Simulation summary

Gold-197 Mössbauer spectra of L21 Au2InYb was studied in r2SCAN meta-GGA, where its quadrupole splitting (QS) at the Au site equals 0.00 mm/s.
The 197Au Mössbauer spectrum of HfAuZn2 (F-43m) was studied in r2SCAN meta-GGA, where its quadrupole splitting (QS) at the Au site equals 0.00 mm/s.
Within r²SCAN+rVV10, gold-197 Mössbauer spectra of AuBaBiSr (F-43m, #216) is found to have a quadrupole splitting (QS) at the Au site of 0.00 mm/s.
Within r2SCAN meta-GGA, the 197Au Mössbauer spectrum of HfAgAuIn (F-43m) is found to have a quadrupole splitting (QS) at the Au site of 0.00 mm/s.
Within r2SCAN meta-GGA, the 197Au Mössbauer spectrum of YMgPtAu (F-43m) is found to have a quadrupole splitting (QS) at the Au site of 0.00 mm/s.
Within r2SCAN meta-GGA, gold-197 Mössbauer spectra of Au2NOTi6 (Fm-3m, #225) is found to have a quadrupole splitting (QS) at the Au site of 0.00 mm/s.
Within r2SCAN meta-GGA, gold-197 Mössbauer spectra of AuGeLaSr (F-43m, #216) is found to have a quadrupole splitting (QS) at the Au site of 0.00 mm/s.
Within r2SCAN meta-GGA, gold-197 Mössbauer spectra of AuCa6IrSr2 (Fm-3m, #225) is found to have a quadrupole splitting (QS) at the Au site of 0.00 mm/s.
Within r2SCAN meta-GGA, the 197Au Mössbauer spectrum of Sc3AuC (Pm-3m) is found to have a quadrupole splitting (QS) at the Au site of 0.00 mm/s.
Gold-197 Mössbauer spectra of AuMo3N (Pm-3m, #221) was studied in r2SCAN meta-GGA, where its quadrupole splitting (QS) at the Au site equals 0.00 mm/s.
Within r2SCAN meta-GGA, gold-197 Mössbauer spectra of AuCu4Sb (F-43m, #216) is found to have a quadrupole splitting (QS) at the Au site of 0.00 mm/s.
The 197Au Mössbauer spectrum of ZrPdAuGa (F-43m) was studied in r2SCAN meta-GGA, where its quadrupole splitting (QS) at the Au site equals 0.00 mm/s.